Simulation summary

We ran r2SCAN+rVV10 on an O atom (in C2F3O2; bonded to C; accepting an H bond from O) of the adsorbed product of the step OH* + CF3COOH → O2CCF3* + H2O on OH-terminated anatase TiO2(001) (4.7 terminal OH nm⁻²) (coverage 0.78 per nm²) (remark: the real surface's full reconstruction is left out; the product may have lower forms) and found that its bond distance R(O–C) is 1.21 angstrom, its accepted H-bond length (H···acceptor, O donor) is 1.62 angstrom and its vertical offset Δz from the highest non-H atom of the pre-adsorption surface is 1.5 angstrom.